Calculated properties

| Formula | System | Method | Remark | Result |
|---|---|---|---|---|
| C_i near the nitrided SiO2/4H-SiC(11-20) interface | 0.9 Å into the 4H-SiC from interface 2, bonded to 1 O at charge +2, bonded to 1 N + 3 Si at charge -2 | TASK | one site in one model; not converged with the cell's size; its depth differs with its charge; the same calculation in HSE06 missed its lab check | thermodynamic transition level ε(+2/+1) relative to the 4H-SiC valence band maximum 0.48 eV |
| vacancy on the Si site near the Al2O3-on-4H-SiC(0001) interface | interface 1: Al2O3 on the (0001) Si-polar face of 4H-SiC, site 5.9 Å into the 4H-SiC, 4 C neighbours | HISS | one site in one model; the same calculation in HSE06 missed its lab check | thermodynamic transition level ε(-1/-2) relative to the 4H-SiC valence band maximum 2.83 eV; thermodynamic transition level ε(-2/-3) relative to the 4H-SiC valence band maximum 3.14 eV; thermodynamic transition level ε(-3/-4) relative to the 4H-SiC valence band maximum 3.64 eV |